First-principles data

DFT-r2SCAN run on Fe₃As [Pm3̄n], neutral iron-on-arsenic antisite defect, 32-atom host supercell, Fe-rich regime finished: formation energy = -0.38 eV
DFT-PBEsol run on Cd₃HgZn₂Te₆ [P3m1], neutral cadmium-site vacancy (site 3 of 3), 36-atom host supercell, chemical potentials taken from the elemental phases (remark: doubtful) finished: formation energy = 2.01 eV
DFT (LDA) run on Mg₃Ni₄P₄ [C2/m], neutral nickel-on-magnesium antisite defect (6-fold site), 33-atom host supercell, chemical potentials taken from the elemental phases (remark: doubtful: it includes the strain energy of another functional's geometry) finished: formation energy = 0.96 eV
vdW-DF-cx run on Pd₁₃In₃ [Amm2], neutral palladium-site vacancy (site 5 of 7), 32-atom host supercell, Pd-rich regime (remark: doubtful: it includes the strain energy of another functional's geometry) finished: formation energy = 1.58 eV
SCAN+rVV10 run on La₂Ag₃GaAl₄ [P4̄m2], neutral aluminum-on-lanthanum antisite defect, 30-atom host supercell, chemical potentials taken from the elemental phases (remark: doubtful: it includes the strain energy of another functional's geometry) finished: formation energy = 3.86 eV
SCAN+rVV10 run on V₂O₅ [Cc], neutral oxygen-site vacancy (site 5 of 5), 28-atom host supercell, V-rich regime (remark: doubtful: it includes the strain energy of another functional's geometry) finished: formation energy = -1.73 eV
DFT-r2SCAN run on Ba₂TiMoO₆ [I4/mmm], neutral barium-site vacancy, 30-atom host supercell, chemical potentials taken from the elemental phases finished: formation energy = 4.73 eV
PET-MAD-S 1.6 (machine-learned potential) run on Ba4La3YTe8 [R-3m], neutral La interstitial, 32-atom cell, from the pure elements finished: formation energy = 2.88 eV
DFT (LDA) run on ordered In₀.₇₅Al₀.₂₅As [R3m], neutral native arsenic interstitial, 48-atom host supercell, chemical potentials taken from the elemental phases (remark: doubtful: it includes the strain energy of another functional's geometry) finished: formation energy = 1.87 eV
r²SCAN+D3(BJ) run on SrSc₂O₄ [Cmcm], neutral scandium-site vacancy, 42-atom host supercell, chemical potentials taken from the elemental phases finished: formation energy = 13.71 eV
DFT-r2SCAN run on hexagonal CdTe, neutral tellurium-site vacancy, 36-atom host supercell, Te-rich regime (remark: doubtful) finished: formation energy = 2.89 eV
DFT-PBEsol run on Sc₁₀Sn₃Sb₃ [P6̄2m], neutral antimony-site vacancy, 32-atom host supercell, chemical potentials taken from the elemental phases finished: formation energy = 4.08 eV
optB86b-vdW run on ordered Sn₀.₄₃₇₅Ge₀.₅₆₂₅ [P3m1], neutral tin-site vacancy (site 7 of 7), 48-atom host supercell, Ge-rich regime (remark: doubtful: it includes the strain energy of another functional's geometry) finished: formation energy = 1.17 eV
TM run on MgTi₄InC₂ [P6̄m2], neutral indium-on-magnesium antisite defect, 32-atom host supercell, chemical potentials taken from the elemental phases (remark: doubtful: it includes the strain energy of another functional's geometry) finished: formation energy = -1.09 eV
DFT-HSE06 run on Sr₆IrRh [Amm2], neutral strontium-site vacancy (site 4 of 4), 24-atom host supercell, chemical potentials taken from the elemental phases (remark: doubtful: it includes the strain energy of another functional's geometry) finished: formation energy = 1.23 eV
SOGGA run on Ba₈RhAu₄ [R3̄m], neutral rhodium-on-gold antisite defect (site 1 of 2), 26-atom host supercell, chemical potentials taken from the elemental phases (remark: doubtful: it includes the strain energy of another functional's geometry) finished: formation energy = 2.01 eV
optPBE-vdW run on PtNi₆Ge [P6̄m2], neutral nickel-site vacancy (site 1 of 2), 24-atom host supercell, chemical potentials taken from the elemental phases (remark: doubtful: it includes the strain energy of another functional's geometry) finished: formation energy = 0.81 eV
DFT-PBEsol run on Pt5InBi [P4/mmm], neutral In vacancy, 28-atom cell, from the pure elements finished: formation energy = 2.61 eV
DFT-PBEsol run on Y₄Pd₃Ge [Pmm2], neutral germanium-site vacancy, 32-atom host supercell, chemical potentials taken from the elemental phases finished: formation energy = 2.15 eV
DFT-HSE06 run on ordered Mg₀.₄Cd₀.₆Se₀.₆Te₀.₄ [Cm], neutral cadmium-on-tellurium antisite defect (next to 1 Cd and 3 Mg), 30-atom host supercell, chemical potentials taken from the elemental phases (remark: doubtful: it includes the strain energy of another functional's geometry) finished: formation energy = 4.33 eV
rev-vdW-DF2 run on La₂Pd₃Zn₄Al [P4̄m2], neutral palladium-on-zinc antisite defect (site 2 of 3), 30-atom host supercell, chemical potentials taken from the elemental phases (remark: doubtful: it includes the strain energy of another functional's geometry) finished: formation energy = -0.16 eV
PET-OMAD-S (machine-learned potential) run on In₇N₂P₂Sb₃ [R3m], neutral indium-site vacancy (site 1 of 7), 42-atom host supercell, chemical potentials taken from the elemental phases finished: formation energy = -0.34 eV
r²SCAN+rVV10 run on La2PbCl2 [P-3m1], neutral Pb vacancy, 30-atom cell, from the pure elements finished: formation energy = 3.56 eV
rMS-RPBEl run on In₃PAs₂ [P3̄m1], neutral indium-site vacancy (next to 6 As), 24-atom host supercell, chemical potentials taken from the elemental phases (remark: doubtful: it includes the strain energy of another functional's geometry) finished: formation energy = 1.78 eV